Calculated properties

compound; space group; functional; minimum splitting between the top two valence bands near the VBM [eV]; minimum eigenvalue of the hole effective-mass tensor [m0]; hole effective mass in the heaviest direction [m0]; energy separation to the next band at the valence band maximum [eV]; avg. intralayer hole eff. mass [m0]
YOBr; P4/nmm; r2SCAN+D4; 0.05; 1.04; 2.34; 0.11; 2.34